compound; space group; functional; formation energy [eV per atom]
ordered Sr0.5Ca0.5Au2Sn2; P4mm, No. 99; PET-OMat-S (machine-learned potential); -0.53
C10H8BrAs3O2; P21/m; rVV10; 0.03
H6 Ir1 K1 Li2; P-3m1, No. 164; DFT-r2SCAN; -0.49
Cr1 Ir6 V1; P4/mmm, No. 123; SevenNet-l3i5 (machine-learned potential); -0.36